Calculated properties

Q: What does PBEsol give for GaAl2BP4 (R3m)?
A: The lowest optical phonon at the zone centre (negative if imaginary) is 73.77 cm⁻¹.

Task: estimate the PET-MAD-S 1.6 (machine-learned potential) result for LuNbSe4 (P2/c).
Answer: elastic Debye temperature 234.3 K

Q: What does MACE-MPA-0 (machine-learned potential) give for ZrAgSn (P63mc)?
A: The lowest optical phonon at the zone centre (negative if imaginary) is 80.11 cm⁻¹.

As measured, unstrained AlSb (F-43m) has a band gap of 1.58 eV (indirect).
Task: estimate the HSE06 result for AlSb (P63/mmc) (+2% biaxial strain in the (0001) plane).
Answer: calculated band gap 0.00 eV

Q: What does rVV10 give for ZrTiZn4 (F-43m)?
A: The magnetic moment is 0.33 μB per atom.

Task: estimate the r2SCAN result for Sc2Si3Ge (R-3m).
Answer: density of states within about 0.2 eV of the Fermi level 0.741 states/eV per atom, Drude plasma energy (mean over directions) 5.586 eV, Drude plasma energy (in the basal plane) 5.680 eV, Drude plasma energy (along c) 5.392 eV, resistivity times mean free path, ρλ (mean over directions) 8.933 10⁻¹⁶ Ω m² and resistivity times mean free path, ρλ (in the basal plane) 8.435 10⁻¹⁶ Ω m²

Task: estimate the SevenNet-0 (machine-learned potential) result for CoPt3O6 (Cmmm) (under 2 GPa) (remark: not the ground state).
Answer: lowest optical phonon at the zone centre (negative if imaginary) 73.56 cm⁻¹

Task: estimate the rMS-RPBEl result for cubic gallium nitride (-3% biaxial (110) strain at constant perpendicular cell length).
Answer: energy relative to the unstrained cell 34.41 meV/atom and mean in-plane stress, positive in tension -16.00 GPa

Q: What does PET-OMat-S (machine-learned potential) give for Sc3ZrCu2 (P4/mmm)?
A: The highest zone-centre vibration of the computed cell is 237.3 cm⁻¹.

Q: What does PBEsol give for Si9Ge3N16 (P1)?
A: The highest zone-centre vibration of the computed cell is 1007 cm⁻¹ and the energy of mixing from Si3N4 and Ge3N4 in the P31c structure is 3.401 meV/atom.

Task: estimate the PBEsol result for Cs2YbCl4 (I4/mmm) (at 4.5 GPa).
Answer: volume 29.6 Å³ per atom

Task: estimate the PBEsol result for Ti2N2O (I4/mmm).
Answer: elastic constant C33 255.6 GPa, elastic constant C44 28.66 GPa and Poisson's ratio (Hill average) 0.387

Q: What does PBEsol give for Zn2TiSnO6 (R3)?
A: The formation energy is -2.01 eV per atom.

Q: What does SevenNet-0 (machine-learned potential) give for La2AsTe (P4/mmm)?
A: The elastic constant C44 is 9.22 GPa, the Poisson's ratio (Hill average) is 0.335, the longitudinal speed of sound in a polycrystal is 3.644 km/s, the transverse speed of sound in a polycrystal is 1.816 km/s and the elastic Debye temperature is 191.7 K.

Experiment gives Rb2O (antifluorite, Fm-3m) a formation enthalpy of -330 kJ/mol, or -1.14 eV/atom (298 K).
Task: estimate the PBEsol result for rubidium oxide (P42/mnm).
Answer: formation energy -0.95 eV per atom

Task: estimate the PET-OMat-S (machine-learned potential) result for Zr3Rh6Fe2Co (C2/m) (remark: not the ground state).
Answer: formation energy -0.49 eV per atom

Task: estimate the rVV10 result for BiPTe2S (P2/m).
Answer: formation energy -0.07 eV per atom

Q: What does AM05 give for SnCoGe (F-43m) (remark: without LO-TO splitting)?
A: The highest zone-center phonon is 203 cm⁻¹.

Q: What does PET-MAD-S 1.6 (machine-learned potential) give for LiCuZn2 (P63/mmc) (remark: without LO-TO splitting)?
A: The highest zone-center phonon is 407 cm⁻¹.

Q: What does optB86b-vdW give for ZrHfGe2Sb2 (P4mm)?
A: The volume is 21.0 Å³ per atom.

Task: estimate the GW (G0W0@r2SCAN) result for Zn6S2Te3Se (P1).
Answer: calculated band gap 2.42 eV

Task: estimate the LDA result for GeGa2O4 (Ama2).
Answer: electron effective mass 1.03 electron masses

Task: estimate the PBEsol result for Al3GaPAs2Sb (P1).
Answer: hole mass (harmonic mean over directions) 0.208 m_e, shear modulus (Hill average) 38.41 GPa, Young's modulus (Hill average) 97.23 GPa, highest zone-centre vibration of the computed cell 395.0 cm⁻¹, energy of mixing from Ga4PAs2Sb and Al4PAs2Sb in the I-4 structure 2.875 meV/atom and Poisson's ratio (Hill average) 0.266

Q: What does r2SCAN+D3(BJ) give for Ta2HfSi3C6 (P3m1)?
A: The volume is 12.4 Å³ per atom.